HLE16 gives Mg3Hg4Se7 (space group R3m) a CBM effective mass of 0.12 mₑ.

r2SCAN+rVV10 gives Mo₅SSe₄Te₅ (space group P3m1) a ΔE_f of -0.31 eV per atom.

DFT-HSE06 predicts that Cu₂CdSiSe₂Te₂ (space group C2) (-3% [001] uniaxial strain) has a computed band-gap energy of 1.40 eV.

DFT-r2SCAN gives CaAu₃Ni₂ (space group P6/mmm) a total magnetic moment per atom of 0.09 μB per atom.

MACE-MPA-0 (machine-learned potential) predicts that WTi₃O₈ (space group Immm) (remark: without LO-TO splitting) has a maximum zone-center phonon frequency (no LO-TO splitting) of 688 1/cm.

rev-vdW-DF2 gives TaSn3S2Se6 (space group P3m1) (at 3 GPa) a computed band-gap energy of 0.00 eV.

PET-OMat-S (machine-learned potential) gives Pt₂Ni₃TiAl₆ (space group Amm2) a bulk modulus K of 149 GPa.

DFT (LDA) gives Pt₂Pb₅ (space group R3̄m) a mean atomic volume of 25.7 Å³ per atom.

DFT-PBEsol predicts that TiRhCoGe (space group R3m) has a mean atomic volume of 13.1 Å³ per atom.

AM05 gives AuGaSTe (space group Cc) a CBM effective mass of 0.28 mₑ.

DFT-r2SCAN gives Sr2VPtO6 (space group Fm-3m) a mass density of 7.073 g/cm3, an average nearest-neighbor distance of 2.079 angstrom, a unit-cell edge length a of 7.861 angstrom and a mean bond length between the V site and its 6 nearest neighbours of 1.884 angstrom.

r2SCAN+D3(BJ) predicts that W₂TiS₅Te (space group Cm) (-1% (001) biaxial strain) has a computed E_g (direct) of 0.400 eV.

MACE-MPA-0 (machine-learned potential) gives RuTe5 (space group Cmmm) (remark: doubtful: it relaxed to a cell whose proportions differ from the given one's by over 8%) a mean atomic volume of 30.1 Å³ per atom.

PBEsol+SOC gives VAu (space group P4/mmm) (-3% [001] uniaxial strain) a mean density of states in a window of roughly ±0.2 eV centred on E_F of 1.380 states/eV per atom and an avg. Fermi velocity v_F of 3.091 10⁵ m/s.

DFT-PBEsol predicts that CaMgTi₄O₁₀ (space group Amm2) (+1% uniaxial deformation along [001], cell otherwise fixed) has a hole effective mass m_h* harmonically averaged over directions of 2.194 mₑ, a ΔE vs. the undeformed cell of 0.501 meV/atom and a uniaxial stress (tension positive) of 1.152 GPa.

evGW0@PBEsol predicts that Ba2SiSe2S2 (space group P21/m) has a computed E_g (direct) of 3.901 eV.

PET-MAD-S 1.6 (machine-learned potential) predicts that Cu₄HgSn (space group C2/m) has a bulk modulus K of 107 GPa.

DFT-r2SCAN gives SnBiTe₃ (space group P2₁/m) a mean bond length between the Bi site and its 6 nearest neighbours of 3.167 angstrom.

r2SCAN+rVV10 gives C₇H₉NO₂S (space group P1) (remark: doubtful: it includes the strain energy of another functional's geometry) a ΔE_f of -0.29 eV per atom.

DFT-r2SCAN predicts that CdPbSeTe (space group P4/nmm) (at 3 GPa) has a strong optical absorption onset E_onset at 10 μm⁻¹ of 1.485 eV, a refractive index at 193 nm of 1.356 and an imaginary refractive index (193 nm) of 1.744.

MACE-MPA-0 (machine-learned potential) gives La2As (space group I4/mmm) a lowest q = 0 optical phonon frequency ν_opt (minus sign if imaginary) of 24.92 1/cm.

MS0 gives Zr₅Ru₄Co (space group P4/mmm) (under an applied pressure of 9 GPa) (remark: doubtful) a mean density of states in a window of roughly ±0.2 eV centred on E_F of 0.373 states/eV per atom.

GAM predicts that Zr₂V₂SiGe (space group I4mm) has a ΔE_f of -0.79 eV per atom.

DFT-PBEsol predicts that La₂Zr₂SiO₉ (space group C2/m) has a computed E_g (direct) of 3.751 eV.

DFT-r2SCAN gives PtNi₅Al₆ (space group Cmmm) a mean density of states in a window of roughly ±0.4 eV centred on E_F of 0.414 states/eV per atom.

SOGGA gives Cu₂Mn₂TeO₆ (space group C2/m) (remark: not the ground state; doubtful: it includes the strain energy of another functional's geometry) a ΔE_f of -1.01 eV per atom.

DFT-PBEsol predicts that TaAsSe (space group Immm) has a mean atomic volume of 18.4 Å³ per atom.

DFT-PBEsol predicts that Ti₄Mn₃Rh (space group P4/mmm) (-3% [110] uniaxial strain) has a mean atomic volume of 13.0 Å³ per atom.

MACE-MPA-0 (machine-learned potential) gives ZnHfO₃ (space group R3̄) a Hill shear modulus of 24.78 GPa, a Young's modulus (Voigt–Reuss–Hill average) of 70.52 GPa, an elastic modulus C11 of 268.1 GPa, an elastic modulus C12 of 148.4 GPa, an elastic modulus C13 of 89.88 GPa and an elastic modulus C33 of 212.3 GPa.

DFT-PBEsol gives Rb₂TaSBr₅ (space group I4mm) a mean atomic volume of 31.3 Å³ per atom.

DFT-r2SCAN predicts that Sr₂CrTaO₆ (space group P4/mbm) (spin-paired calculation) has a unit-cell edge length a of 5.473 angstrom, a unit cell dimension c of 8.056 angstrom, a mass density of 6.940 g/cm3 and an average nearest-neighbor distance of 2.091 angstrom.

optB88-vdW predicts that SrC₆ (space group Pm3̄m) has a mean atomic volume of 11.7 Å³ per atom.